Calculated properties

| Compound | Symmetry | System | Functional | Remark | Result |
|---|---|---|---|---|---|
| CaRhCoP2 | I-4m2 | neutral Rh-on-Co antisite, 25-atom cell, from the pure elements | HSE06 | doubtful: it includes the strain energy of another functional's geometry | formation energy -1.14 eV |
| K2NaI3 | Immm, no. 71 | - | PBEsol | - | computed smallest direct gap 3.675 eV |
| C14 Mg2Lu(10-10) | P63/mmc, no. 194 | film thickness 15.4 Å | HSE06 | - | computed band gap 0.00 eV |
| TaMoSe2Te2 | P3m1 | neutral Mo vacancy (next to 6 Te), 36-atom cell | SCAN+rVV10 | - | density of states within about 0.4 eV of the Fermi level 0.487 states/eV per atom; spin polarisation near the Fermi level -11.57 % |
| NbVO5 | P-1, no. 2 | - | r2SCAN | - | density 4.787 g/cm³; mean distance to the nearest neighbour 1.770 Å; lattice constant a 4.767 Å; lattice constant b 5.443 Å; lattice constant c 6.563 Å; mean distance from Nb to its 6 nearest neighbours 2.016 Å |
| Ba3Sr3Mg2 | C2/m | - | vdW-DF-cx | - | density of states within about 0.4 eV of the Fermi level 1.094 states/eV per atom |
| Au2CuIn | I-4m2, no. 119 | Pb dopant on an In site (Pb_In), 1 out of 9 | PBEsol | - | substitution energy 0.95 eV |
| TaRu2Rh | P4/mmm, no. 123 | neutral Ta-on-Ru antisite (Ta_Ru), 32-atom cell, chemical potentials of the pure elements | MACE-MPA-0 (machine-learned potential) | - | formation energy 0.14 eV |
| TiCo2Se3 | P21/m, no. 11 | - | r²SCAN+rVV10 | - | density of states within about 0.4 eV of the Fermi level 0.397 states/eV per atom; spin polarisation near the Fermi level -69.37 %; largest spin moment on one atom 1.859 μB |
| Ga5AlSb6 | Pm, no. 6 | neutral Ga-on-Sb antisite (Ga_Sb) (site 3 of 6), 24-atom cell, chemical potentials of the pure elements | PET-MAD-S 1.6 (machine-learned potential) | - | formation energy 1.47 eV |
| FePt2Ni6(100) | C2/m, no. 12 | film thickness 7.7 Å | optPBE-vdW | - | net magnetic moment 0.86 μB per atom |
| Mg2LaSnGe(100) | I4mm, no. 107 | film thickness 11.0 Å | PET-MAD-S 1.6 (machine-learned potential) | - | surface energy 1.15 J/m² |